Calculated properties

Q: What does DFT-PBEsol give for PrB6 (Pm-3m) (remark: not the ground state)?
A: The formation energy is -0.5 eV/atom.

Q: What does DFT-PBE give for In$_{3}$GaP$_{4}$ (Cm)?
A: The mean electron effective mass is 0.06 m_e.

Task: estimate the PET-MAD-S 1.6 (machine-learned potential) result for Na$_{2}$MgZnAs$_{2}$ (P$\bar{4}$m2) (+2% biaxial strain in the (001) plane, other dimensions held).
Answer: energy relative to the unstrained cell 5.251 meV/atom and mean in-plane stress, positive in tension 1.880 GPa

Q: What does DFT-PBE give for TaNbO$_{5}$ (Pm) (+1.5% uniaxial strain along [001]) (remark: doubtful)?
A: The mean electron effective mass is 0.65 m_e.

Task: estimate the DFT-PBE result for SrCaCu$_{2}$O$_{4}$ (I4/mmm) (+1% biaxial strain in the (001) plane).
Answer: computed band gap 0.0 eV

Task: estimate the DFT-PBE result for Pt$_{2}$SiGe (Pmc2$_{1}$) (-0.5% biaxial strain in the (001) plane).
Answer: density of states within about 0.2 eV of the Fermi level 0.246 states/eV per atom, energy relative to the unstrained cell 0.628 meV/atom and mean in-plane stress, positive in tension -1.117 GPa

Q: What does PET-OMat-S (machine-learned potential) give for PtPd$_{2}$NiSi$_{2}$ (P$\bar{4}$m2)?
A: The volume is 15 Å³/atom.

Q: What does MACE-MPA-0 (machine-learned potential) give for zinc-blende SiGe?
A: The shear modulus (Hill average) is 42.90 GPa, the Young's modulus (Hill average) is 108.2 GPa and the energy relative to the Cm structure is 16.79 meV/atom.

Task: estimate the GFN1-xTB (tight binding) result for SnSiGe$_{2}$ (Cm) (-2% biaxial strain in the (100) plane).
Answer: energy relative to the unstrained cell 7.759 meV/atom and mean in-plane stress, positive in tension -2.367 GPa

Experimentally, SiO2 (cristobalite, P41212) at ambient pressure has a density of 2.26 g/cm³ (X-ray density, phase in fly ash sintered at 1200 C, X-ray diffraction). Experimentally, SiO2 (low cristobalite, P43212) at ambient pressure has a = 4.97, c = 6.93 Å.
Q: What does DFT-PBEsol give for alpha-cristobalite silica (at 6 GPa)?
A: The lattice constant a is 4.681 Å, the lattice constant c is 6.301 Å, the density is 2.890 g/cm³, the mean distance to the nearest neighbour is 1.618 Å, the shortest distance from Si to its first shell of neighbours is 1.618 Å and the longest distance from Si to its first shell of neighbours is 1.623 Å.

Q: What does MACE-MPA-0 (machine-learned potential) give for Ni$_{2}$AuPb (Fm$\bar{3}$m)?
A: The bulk modulus is 118 GPa.

Task: estimate the MACE-MPA-0 (machine-learned potential) result for Mn$_{2}$ZrTiO$_{6}$ (R3).
Answer: volume 12 Å³/atom